Computed values

DFT-HSE06 gives Hf-site Mo (Mo_Hf) in hafnon (HfSiO4) (each chemical potential set to the energy per atom of the pure element) (remark: a hybrid suits this metal reservoir poorly; not checked against measurements) a formation energy with the Fermi level at midgap of 6.92 eV, an energetically most favorable charge state, Fermi level halfway between VBM and CBM of 0.00 e, a defect formation energy of the +2 charge state for EF at the valence band edge of 2.32 eV, a defect formation energy of the +1 charge state for EF at the valence band edge of 3.95 eV, a defect formation energy of the 0 charge state for EF at the valence band edge of 6.92 eV and a defect formation energy of the -1 charge state for EF at the valence band edge of 11.27 eV.
DFT-HSE06 predicts that Cu in an interstitial position (Cu_i) in wurtzite GaN (P6_3mc, No. 186) (each chemical potential set to the energy per atom of the pure element) (remark: a lower state may be missing; not checked against measurements) has a formation energy with the Fermi level at midgap of 3.91 eV, an energetically most favorable charge state, Fermi level halfway between VBM and CBM of 1 e and a defect formation energy of the +1 charge state for EF at the valence band edge of 2.30 eV.
r2SCAN with HSE06 band edges predicts that Sc-site B (B_Sc) in ordered Sc0.125Al0.875N (Cm, No. 8) (ordered structure, atoms exchanged with the bulk elements) (remark: not checked against measurements) has a formation energy with the Fermi level at midgap of 2.13 eV and an energetically most favorable charge state, Fermi level halfway between VBM and CBM of 0.00 e.
r2SCAN with HSE06 band edges gives O-site Si (Si_O) in tetragonal ZrO2 (each chemical potential set to the energy per atom of the pure element) (remark: an unsure finite-size correction; not checked against measurements) a formation energy with the Fermi level at midgap of 0.82 eV and an energetically most favorable charge state, Fermi level halfway between VBM and CBM of 6 e.
rev-vdW-DF2 with HSE06 band edges predicts that P-site Sn (Sn_P) in ordered InAs0.25P0.75 (P-43m, No. 215) (ordered structure, atoms exchanged with the bulk elements) (remark: not checked against measurements) has a formation energy with the Fermi level at midgap of 1.80 eV and an energetically most favorable charge state, Fermi level halfway between VBM and CBM of -1 e.
DFT-HSE06 predicts that Ta in an interstitial position (Ta_i) in ordered In0.75Al0.25As (P-43m, No. 215) (ordered structure, atoms exchanged with the bulk elements) (remark: a lower state may be missing; a hybrid suits this metal reservoir poorly; not checked against measurements) has a formation energy with the Fermi level at midgap of 3.43 eV, an energetically most favorable charge state, Fermi level halfway between VBM and CBM of 3 e, a defect formation energy of the +4 charge state for EF at the valence band edge of 1.50 eV, a defect formation energy of the +3 charge state for EF at the valence band edge of 1.87 eV, a defect formation energy of the +2 charge state for EF at the valence band edge of 2.53 eV and a defect formation energy of the +1 charge state for EF at the valence band edge of 3.25 eV.
rev-vdW-DF2 with HSE06 band edges gives As on S's site in zinc-blende ZnS (F-43m) (with the pure elements as reservoirs) (remark: not checked against measurements) a formation energy with the Fermi level at midgap of 2.26 eV and an energetically most favorable charge state, Fermi level halfway between VBM and CBM of -1 e.
rev-vdW-DF2 with HSE06 band edges predicts that Mg-site B (B_Mg) in sellaite (MgF2) (each chemical potential set to the energy per atom of the pure element) (remark: not checked against measurements) has a formation energy with the Fermi level at midgap of 5.12 eV and an energetically most favorable charge state, Fermi level halfway between VBM and CBM of 1 e.